First-principles data

| Formula | Space group | System | Theory | Remark | Result |
|---|---|---|---|---|---|
| rutile SnO₂ | - | Ga_Sn, charge 0, spin 1/2, about C2v symmetry, nucleus: Ga with 6 O at 1.90 to 2.20 Å, part of the defect, 2.2 Å from the atom with the most spin | r2SCAN on HSE06 geometries | - | ⁶⁹Ga nuclear quadrupole coupling eQV_zz/h -8.83 MHz; Voronoi spin population of the atom -0.007 electrons |
| wurtzite GaN | P63mc | interstitial Fe, charge +3, spin 5/2, about C3v symmetry, nucleus: Ga with 4 N at 1.93 to 1.99 Å, 3.87 Å from the atom with the most spin, mean of 3 alike | DD-PBE0 on HSE06 geometries | - | ⁶⁹Ga nuclear quadrupole coupling eQV_zz/h 12.6 MHz; Voronoi spin population of the atom 0.002 electrons |
| Ga1 In1 O4 Zn1 | P2/m, no. 10 | Fᵢ-F_O, Ga and Zn ordered in rows, charge +1, spin 1/2, on the O site with 2 Ga and 2 Zn at a mean 1.99 Å, about C1 symmetry, nucleus: Ga with 5 O at 1.89 to 2.09 Å, 3.5 Å from the atom with the most spin | DD-PBE0 on HSE06 geometries | the sign means little, as η is near 1 | ⁶⁹Ga nuclear quadrupole coupling eQV_zz/h 7.54 MHz |
| monoclinic Ga₂O₃ | - | Fe_Ga, charge 0, spin 5/2, on the Ga site with 6 O at a mean 2.00 Å, about Cs symmetry, nucleus: Ga with 4 O at 1.83 to 1.86 Å, 3.34 Å from the atom with the most spin, mean of 2 alike | PBEsol on HSE06 geometries | - | ⁶⁹Ga nuclear quadrupole coupling eQV_zz/h 15.8 MHz; Voronoi spin population of the atom 0.008 electrons |
| wurtzite ZnO | P6₃mc, no. 186 | Vac_Zn-Ga_Zn, charge +1, spin 1, about Cs symmetry, nucleus: Ga with 4 O at 1.81 to 1.90 Å, part of the defect, 4.77 Å from the atom with the most spin | DD-PBE0 on HSE06 geometries | - | ⁶⁹Ga nuclear quadrupole coupling eQV_zz/h -20.3 MHz; Voronoi spin population of the atom 0.000 electrons |